First-principles data

crystal, space group, functional, formation enthalpy [eV/atom]
La2Cu2O5, Pmmn, r²SCAN+U, -2.4